## Bi1 Cr1 Ge1 O5 (space group P1̄)
r²SCAN+U results
electron effective mass m_e* at 12° to [101̄]: 0.58 m0
electron effective mass at 21° from the normal to the bc plane: 0.68 m0
conduction-band effective mass at 10° to the b direction: 1.3 m0

## Cd2 O4 Ra1 Rb2 (space group C2/m)
r2SCAN results
effective electron mass at 20° to the ab-plane normal: 0.28 m0
[101̄]-direction electron mass: 0.54 m0
electron m* (∥ b): 0.56 m0

## F5 Ge1 Mn1 Na1 (space group C2/c)
r²SCAN+U results
electron mass parallel to the c-axis: 0.72 m0

## Ba6 C13 Ca6 Mg1 O39 (space group R3)
r2SCAN results
electron eff. mass (ab plane): 2.2 m0
electron mass parallel to the c-axis: 5.9 m0